Simulation summary

compound	symmetry	case	theory	remark	result
HfZrO4	Pc	La on Hf's site next to N on O's site, polar orthorhombic phase, Hf and Zr in alternate (001) planes, charge +2, at a 4-fold site of O, C1 symmetry, local vibrational mode: the highest of 2	r²SCAN	its lab check passed, but had no case like this	isotope shift of the harmonic wavenumber (¹⁵N in place of ¹⁴N at the defect's N) -17.7 cm-1
diamond-cubic Ge	-	nitrogen–fluorine defect pair (N_Ge–F_i), at the measured lattice, charge 0, C1 but nearly Cs symmetry, local vibrational mode: the highest of 4, mainly a stretch of Ge-F	r²SCAN	the structure may be metastable in r2SCAN	isotope shift of the harmonic wavenumber (¹⁵N in place of ¹⁴N at the defect's N) -2.0 cm-1
A-type La2O3	-	nitrogen–silicon defect pair (N_O–Si_La), charge -2, at a 6-fold site of O, C1 but nearly Cs symmetry, local vibrational mode: the highest of 3, mainly a stretch of Si-N	r²SCAN	its lab check passed, but had no case like this	isotope shift of the harmonic wavenumber (³⁰Si in place of ²⁸Si at the defect's Si) -3.3 cm-1; isotope shift of the harmonic wavenumber (¹⁵N in place of ¹⁴N at the defect's N) -15.7 cm-1
C-type Y2O3	-	silicon–silicon defect pair (Si_Y–Si_Y), charge +2, C1 symmetry, local vibrational mode: the 5th highest of 8	r²SCAN	its lab check passed, but had no case like this	isotope shift of the harmonic wavenumber (³⁰Si in place of ²⁸Si at both of the defect's Si) -10.6 cm-1; isotope shift of the harmonic wavenumber (¹⁸O in place of ¹⁶O at an O 1.69 Å from the defect's Si) -14.7 cm-1
wurtzite AlN	-	boron–vacancy defect pair (B_Al–Va_N), charge +1, Cs symmetry, local vibrational mode: the 2nd highest of 2	r²SCAN	may lie within the host's longitudinal optical band	isotope shift of the harmonic wavenumber (¹⁰B in place of ¹¹B at the defect's B) 27.6 cm-1
zinc-blende SiGe	F-43m	B on Ge's site next to P on Ge's site, an ordered alloy, charge 0, Cs symmetry, local vibrational mode: the 6th highest of 10, mostly of atoms other than the defect's B and P, in a phonon gap	r²SCAN	its lab check passed, but had no case like this	isotope shift of the harmonic wavenumber (³⁰Si in place of ²⁸Si at a Si 2.10 Å from the defect's B) -4.2 cm-1
cubic Sc2O3	Ia-3	N on O's site next to a vacancy of O, charge +1, C1 symmetry, local vibrational mode: the only one, mainly a stretch of Sc-N	r²SCAN	its lab check passed, but had no case like this	isotope shift of the harmonic wavenumber (¹⁵N in place of ¹⁴N at the defect's N) -16.2 cm-1
ZnTe	F-43m	Cl on Te's site next to interstitial H, charge 0, C2v symmetry, local vibrational mode: the 2nd highest of 4, a bend or wag of H across its bonds to Zn and Zn	r²SCAN	-	isotope shift of the harmonic wavenumber (D in place of the defect's H) -199.4 cm-1; harmonic H/D wavenumber ratio (D in place of the defect's H) 1.397; isotope shift of the harmonic wavenumber (³⁷Cl in place of ³⁵Cl at the defect's Cl) -0.4 cm-1